Calculated properties

1. wurtzite GaN, Ge_Ga-V_Ga complex, total spin moment of 2 μB in the 0 charge state and 1 μB in the -1 charge state: DFT-r2SCAN (remark: such barriers missed their lab check, and real ones can be far lower) electron capture barrier from Marcus theory (initial charge state 0) 0.66 eV, hole capture barrier E_b (classical, CCD, initial charge state q = -1) 0.39 eV, Marcus activation energy for hole capture by the defect in charge state -1 0.27 eV